DFT results

HISS predicts that a (010)-oriented monoclinic YWO<sub>4</sub> surface (C2/c, monoclinic) (slab thickness = 5.5 Å) (remark: doubtful: the cell's symmetry or starting geometry may have kept it from a lower structure) has a calculated electronic band gap of 0.00 eV.
SOGGA11-X predicts that a neutral O monovacancy (V<sub>O</sub>) (site 4 of 7) in monoclinic H<sub>2</sub>Ti<sub>6</sub>O<sub>13</sub> (C2/m, monoclinic) (42-atom supercell) has a calculated gap between the highest occupied and lowest unoccupied levels of 3.397 eV, a net spin magnetization integrated over the cell of 2 Bohr magnetons and a highest spin magnetic moment among all atomic sites of 0.823 Bohr magnetons.
LDA predicts that tetragonal Co<sub>5</sub>Ga<sub>4</sub>Al (P4/mmm, tetragonal) has an average DOS within approximately ±0.2 eV of the Fermi level of 0.645 states/eV per atom.
HSE06+D3(BJ) gives a 2D sheet of trigonal InSbSSe<sub>2</sub> (P3m1, trigonal) (1L) (remark: doubtful) an ionization potential of 5.65 eV.
PBEsol gives monoclinic BaCaLaNbO<sub>6</sub> (Cm, monoclinic) a mixing energy relative to Ba<sub>2</sub>LaNbO<sub>6</sub> and Ca<sub>2</sub>LaNbO<sub>6</sub> in the C2/m structure of 11.46 meV per atom.
PBEsol gives the (100) surface of Sr4Sb2N (I4/mmm) (7.5 Å film) an average DOS within approximately ±0.2 eV of the Fermi level of 0.702 states/eV per atom.
r2SCAN gives a (010)-oriented monoclinic Ga<sub>4</sub>Se<sub>3</sub>Te<sub>3</sub> surface (Cm, monoclinic) (slab thickness = 8.1 Å) an E<sub>surf</sub> of 0.32 J/m2.
r2SCAN gives the (110) surface of Fe2Ir5Ni2 (C2/m) (10.6 Å film) (remark: not the ground state) a mean NN distance of 2.536 Å, a slab thickness between the outermost nuclei of 9.720 Å and a closest atom–atom distance of 2.426 Å.
DD-RSH-CAM gives tetragonal GaAl<sub>3</sub>P<sub>2</sub>As<sub>2</sub> (P-4m2, tetragonal) a calculated widest DOS gap near the Fermi level E<sub>F</sub> of 2.203 eV and a calculated gap between the highest occupied and lowest unoccupied levels of 2.203 eV.
PBEsol predicts that a (001) film of VSiO3 (about 10 Å thick (on the ordered crystal's own axes)) (remark: not the ground state) has a magnetic moment per atom of 0.50 μB/atom.
r2SCAN gives a (110)-oriented orthorhombic Sr<sub>2</sub>Pb surface (Pnma, orthorhombic) (slab thickness = 9.1 Å) (remark: doubtful: it includes the strain energy of another functional's geometry) an E<sub>surf</sub> of 0.62 J/m2.
r2SCAN predicts that a (100)-oriented tetragonal Y<sub>2</sub>Sb surface (I4/mmm, tetragonal) (slab thickness = 6.6 Å) has a work function φ of 3.06 eV.
HSE06 predicts that a (110)-oriented tetragonal Ti<sub>2</sub>Fe surface (I4/mmm, tetragonal) (slab thickness = 8.3 Å) has a work function φ of 4.15 eV.
SCAN+rVV10 predicts that a neutral Mg monovacancy (V<sub>Mg</sub>) in tetragonal Rb<sub>2</sub>MgCl<sub>2</sub>Br<sub>2</sub> (I4/mmm, tetragonal) (35-atom supercell) has a net spin magnetization integrated over the cell of 2 Bohr magnetons and a highest spin magnetic moment among all atomic sites of 0.342 Bohr magnetons.
BLYP predicts that a (100)-oriented tetragonal LaIrAl<sub>3</sub> surface (I4mm, tetragonal) (slab thickness = 6.4 Å) (remark: doubtful: it includes the strain energy of another functional's geometry) has an E<sub>surf</sub> of 0.94 J/m2.
EV93 gives a (110)-oriented cubic RhNiCuGa surface (F-43m, cubic) (slab thickness = 4.1 Å) an average DOS within approximately ±0.2 eV of the Fermi level of 0.969 states/eV per atom.